Computed values

With G0W0 from r²SCAN, we obtain for elemental silicon-I a calculated G0W0+SOC direct band gap of 3.39 eV and a calculated minimum direct gap minus fundamental gap from G0W0 with spin-orbit coupling of 2.07 eV.
With r²SCAN, we obtain for the neutral Ga vacancy (VGa) in GaCa3As3 in Pnma, No. 62 (remark: unsure) a vacancy-induced Δμ_tot of 0.00 Bohr magnetons.
Calculations on Fe30Pd23 in R-3 with r²SCAN yield a net magnetization of 1.81 μB per atom.
With r²SCAN, we obtain for a Si self-interstitial (Si_i) in MnP-type nickel monosilicide (remark: with one Ni atom pushed out of its site) a change in cell volume induced by one extra silicon atom of 20.4 Å3.
Calculations on Rb3GeS3 in C2/m, No. 12 with r²SCAN yield a shear elastic modulus of 12 GPa and a Young's modulus E of 31 GPa.
With r²SCAN, we obtain for the (110) surface of ordered Cd0.125Zn0.875Se in F-43m, No. 216 a surface energy per unit area of 0.40 J/m2.
Calculations on Bi4Ga4CdS in R3m, No. 160 with r²SCAN yield a heat of formation of -0.16 eV atom⁻¹.
Calculations on Sb4As2Se3 in P-3m1, No. 164 with HSE06+D3 yield a volume of 24.3 Å³ per atom.
Calculations on ordered Mg1.875Zn0.125C in F-43m, No. 216 with r²SCANh yield a calculated VBM–CBM gap of 1.62 eV.
Calculations on the (10-12) surface of InPt2Tb in P63/mmc, No. 194 with r²SCAN (remark: on (10−12), O next to Tb, H to Pt) yield a DFT-r2SCAN energy of side-by-side H2O dissociation products of -1.82 eV.
Calculations on Al2Ca5Sb6 in Pbam, No. 55 with r²SCAN yield a calculated VBM–CBM gap of 0.40 eV. Measurements on Al2Ca5Sb6 (Pbam) find a band gap of 0.5 eV.
With r²SCAN+rVV10, we obtain for Bi5HgSr8 in I-4, No. 82 a heat of formation of -1.03 eV atom⁻¹.
With r²SCAN, we obtain for the (012) surface of Nb2P4O15 in P21 (remark: may be polar) a surface energy per unit area of 0.82 J/m2.
Calculations on Ca24Mg7HgO32 in Fmmm with r²SCAN0 yield a volume of 12.7 Å³ per atom.
With r²SCAN+rVV10, we obtain for AlTlSiO4 in P21/c, No. 14 a net magnetization of 0.00 μB per atom.
Calculations on Br at an interstitial site (Br_i) in Ru2MgO6 in P42/mnm, No. 136 with r²SCAN yield a change in cell volume induced by one extra bromine atom of 14.3 Å3 and a total magnetic moment of the cell with one extra Br atom relative to the pristine cell of 0.00 Bohr magnetons.